Compound; System; Method; Remark; Vertical level above valence band of amorphous InGaZnO4 (charge 0 to -1) [eV]; Relaxation energy after the vertical transition (charge 0 to -1) [eV]; Mass-weighted displacement ΔQ between the charge states (0/-1) [amu^½ Å]
Ga-on-Si substitutional defect near the amorphous SiO2/amorphous InGaZnO4 heterointerface; a-SiO2 side, 1.0 Å from interface 2, site with 4 O nearest neighbors; HSE06 hybrid DFT; "one site in one model; a metastable level; this method missed its lab check; includes rebonding"; 2.47; 1.83; 8.8